First-principles data

| Compound | Space group | Case | Method | Remark | Result |
|---|---|---|---|---|---|
| ordered Hf0.5Zr0.5O2 | Cmmm, #65 | Ag on the Zr site (AgZr) | r²SCAN with HSE06 band edges | less sure for a partly filled d or f shell; a charge may not be stable; the host's gap may be too narrow | (+1/0) charge transition level above the VBM 0.96 eV; (+1/0) charge transition level below the CBM 4.34 eV; (0/−1) charge transition level above the VBM 1.19 eV; (0/−1) charge transition level below the CBM 4.11 eV |
| monoclinic HfO2 | P21/c | Si on Hf's site next to W on Hf's site, net spin 2 μB at charge 0 and 1 μB at charge -1, in a metastable form at charge -1 | DD-r²SCAN | - | (0/−1) charge transition level above the VBM 5.63 eV; (0/−1) charge transition level below the CBM 0.95 eV |